Simulation summary

- AlAs₂Ga₃PSb in Pm, no. 6, -0.75% (001) biaxial strain: DFT (PBEsol) volume 23.2 Å³/atom